Compound	Space group	System	Functional	Remark	Result
SnHgCu2S2Se2	P1	-	optB86b-vdW+U	-	reflectance at 589 nm 31.63 %; refractive index at 589 nm 3.160; extinction coefficient at 589 nm 1.087; refractive index at 193 nm 2.009; extinction coefficient at 193 nm 1.714
C7H5Br2NO2	P-1	-	MN12-SX	-	calculated band gap 3.71 eV
SnCu2SbBi2	Cm	-	rev-vdW-DF2	doubtful: it includes the strain energy of another functional's geometry	formation energy 0.15 eV per atom
CsRbNiBr5	Imm2	on the lattice of CsRbNiCl5	DFT (r2SCAN)	-	largest spin moment on one atom 0.876 μB
lithium lanthanum ruthenium oxide (LiLa2RuO6)	P21/c	ε_[100] = -2%, uniaxial	DFT-PBEsol	-	calculated band gap 0.18 eV
In2AlP3	C2/m	+2.25% biaxial strain in the (001) plane	r2SCAN+rVV10	-	density of states within about 0.2 eV of the Fermi level 0.302 states/eV per atom; energy relative to the unstrained cell 6.305 meV/atom; mean in-plane stress, positive in tension 2.332 GPa
H6VO3F3	R3m	-	LDA+U	-	electron effective mass 7.78 electron masses
magnesium vanadium oxide (MgV5O12)	C2	ε_[100] = -2%, uniaxial	HSE12s	-	volume 13.4 Å³ per atom
Bi2CuKO2S2	P-4m2	-	rev-vdW-DF2	-	hole mass (harmonic mean over directions) 0.964 m_e
ZnPbO3	R32	-	DFT (r2SCAN)	-	bulk modulus 152 GPa
HfZr6In intermetallic	Amm2	-	DFT (r2SCAN)	-	density 7.629 g/cm³; mean distance to the nearest neighbour 3.143 Å; lattice constant a 8.913 Å; lattice constant b 6.417 Å; lattice constant c 19.20 Å
C4H4GaI3N2	P-1	-3.6% (010) biaxial strain, out-of-plane dimension fixed	rVV10	-	energy relative to the unstrained cell 5.364 meV/atom; mean in-plane stress, positive in tension -1.440 GPa